1. Al9Ni2Ba [P6/mmm], Fe at the Al position (2-fold site), 1 out of 18: r2SCAN a 7.888 angstrom, lattice constant c 3.939 angstrom, ⟨d⟩ from the doped site to its 2 NNs 2.342 angstrom, change in average atomic volume -0.808 %
2. YNb2B6, (10-10) film, about 14 Å thick ({11-20} on the underlying hexagonal axes), with Cr for the outermost Nb: HSE06 magnetic moment per atom 0.2 μB/atom
3. MoWS2Se2 [P2/m], sheet, number of layers: 2: rVV10 ionization potential (IP) 4.7 eV
4. Mg6GeO8 [Fm-3m]: MACE-MPA-0 (machine-learned potential) heat of formation -2.6 eV/atom
5. Al2Pt2Co3Ti3 [C2/m]: r2SCAN volume 14 Å³/atom
6. AlGa2B2As5 [R3m], (11-20) surface plane, slab thickness = 7.5 Å: LDA ionization potential (IP) 5.2 eV
7. Hg2Zn2SeTe2S [P1]: PBEsol volume 27 Å³/atom
8. Mg2Pt4Al3Ga [Pmm2]: r2SCAN ρ_calc 9.794 g/cc, ⟨d_NN⟩ 2.580 angstrom, avg. distance from Ga to its 4 NNs 2.560 angstrom, avg. distance from Al to its 4 NNs 2.605 angstrom
9. Ti2HfC3 [I4/mmm]: HSEsol calculated bandgap 0.0 eV
10. AlRuTi4N2 [P-6m2], (11-20) surface plane, slab thickness = 5.9 Å: r2SCAN+SOC work function 3.4 eV
11. HfZn2O4 [Imma], neutral Zn vacancy defect (4-fold site), 28-site supercell, all Δμ = 0 relative to the elemental phases: PBEsol formation energy E_f 5.6 eV
12. Co2N [Pnnm], (100) surface plane, slab thickness = 4.2 Å: WC magnetic moment per atom 0.3 μB/atom
13. FrCuO [Cmcm], (100) surface, 12.2 Å film: HSE06 ⟨d_NN⟩ 2.207 angstrom, slab thickness between the outermost nuclei 9.229 angstrom, shortest interatomic contact 1.820 angstrom
14. Ca3Pd2Ag7 [R-3m]: PBEsol elastic tensor component C33 136.1 GPa, elastic tensor component C44 26.97 GPa, Poisson's ratio (Hill) 0.335
15. Sn2Pb3S2Te3 [Cm], (010) surface plane, slab thickness = 8.7 Å: HISS+SOC CBM depth below vacuum 3.8 eV
16. GaTi4GeN2 [P-6m2], Pb at the Ga position, 1 out of 4: r2SCAN DOS within ~0.4 eV of E_F 0.509 states/eV per atom
17. SrSnS2 [Pmn21], (010) surface, 11.8 Å film: r2SCAN ionization potential (IP) 2.9 eV
18. Au8Ge [I4/mmm]: HSE06 DOS within ~0.4 eV of E_F 0.265 states/eV per atom
19. NbI5 [P21/c], Se at the I position (site 2 of 5), 1 out of 20: SOGGA (remark: doubtful: it includes the strain energy of another functional's geometry) substitution energy E_sub 1.1 eV
20. AlCu2Ni [I-4m2], neutral Cu vacancy defect (site 1 of 2), 32-site supercell, all Δμ = 0 relative to the elemental phases: r2SCAN formation energy E_f 1.2 eV
21. Nb5Fe [Cmmm], (100) surface, 9.1 Å film: r2SCAN magnetic moment per atom 0.2 μB/atom
22. Ag8Y [I4/mmm]: LDA DOS within ~0.2 eV of E_F 0.426 states/eV per atom
23. PtK2 [Fm-3m], (311) surface plane, slab thickness = 11.3 Å: HISS calculated bandgap 1.4 eV
24. EuIn2Ir4Ge4 [I-42m]: SevenNet-0 (machine-learned potential) volume 20 Å³/atom